First-principles data

r2SCAN run on titanium silicide Ti₃Si₂ [P4/mbm], face: (2 1 1) finished: surface energy of the most stable (211) termination = 2.02 J/m², Φ_(211) (most stable termination) = 4.43 eV